Crystal  Space group  System  Method  Remark  Formation energy per atom [eV per atom]  expt.
cadmium(II) chloride  R-3m, #166  -  rev-vdW-DF2  -  -1.2  formation enthalpy -391.5 kJ/mol (298 K)
InGa5P6  Cm  -  MACE-MPA-0 (machine-learned potential)  -  -0.4  -
ZrSnS4  P2/m, #10  ultrathin sheet, 1 ML  DFT-LDA  doubtful: it includes the strain energy of another functional's geometry  -1.0  -
BiSc2N3  Immm, #71  -  DFT (PBE)  -  -0.9  -
3C-gallium(III) phosphide  -  -  r2SCAN meta-GGA  -  -0.5  formation enthalpy -102.5 kJ/mol, or -0.5312 eV/atom (cubic, 298 K)
InAl4P3As2  R3m, #160  -  PET-OMat-S (machine-learned potential)  -  -0.5  -
NaLi3TiSe4  P-43m, #215  -  DFT (PBE)  -  -1.2  -
MgZn3Sn2Si2O12  R3, #146  -  MACE-MPA-0+D3(BJ) (machine-learned potential)  -  -2.2  -
NaScSTe  R3m, #160  -  DFT-LDA  -  -1.6  -
HfPdSi  Pnma, #62  -  PET-OMat-S (machine-learned potential)  -  -0.9  -
ordered Sn0.5Ge0.5S  P2_1/m, #11  ultrathin sheet, 1 ML  r2SCAN meta-GGA  doubtful: it includes the strain energy of another functional's geometry  -0.3  -
InGaS3  R3c, #161  -  PBE+D3(BJ)  -  -0.6  -
ordered Ge0.5Sn0.5O2  C2, #5  -  SevenNet-l3i5 (machine-learned potential)  -  -1.4  -
lithium selenate  P2_1/c, #14  -  PBE+D3  doubtful: it includes the strain energy of another functional's geometry  -1.5  Li2SeO4 (R-3): formation enthalpy -1127.7 kJ/mol (single crystal, 298.15 K, solution calorimetry)
HfNbCN  P3m1, #156  -  PW91  doubtful: it includes the strain energy of another functional's geometry  -1.2  -
NaCl-type cadmium(II) sulfide  -  -  LAK  doubtful: it includes the strain energy of another functional's geometry  -0.8  CdS (greenockite, P63mc): formation enthalpy -161.9 kJ/mol, or -0.839 eV/atom (298.15 K)
wurtzite magnesium telluride  -  -  DFT-LDA  doubtful: it includes the strain energy of another functional's geometry  -0.8  formation enthalpy -209.2 kJ/mol (wurtzite, 298 K)
Cs3SbAsI9  P3m1, #156  -  r2SCAN meta-GGA  -  -1.1  -
indium vanadate  Cmcm, #63  -  AM05  doubtful: it includes the strain energy of another functional's geometry  -2.0  -
TaRu3  Pm-3m, #221  -  r2SCAN meta-GGA  -  -0.2  -
tetragonal TlInSe2  I4/mcm  -  DFT (PBE)  -  -0.5  -
ScGe2SbS5  P3m1, #156  ultrathin sheet, 1 ML  DFT-LDA  doubtful: it includes the strain energy of another functional's geometry  -0.8  -
osbornite (titanium mononitride)  -  -  DFT (PBEsol)  -  -2.0  formation enthalpy -80.5 kcal/mol (face-centred cubic)
In4Al2P3Sb3  Cm, #8  -  DFT (PBE)  -  -0.2  -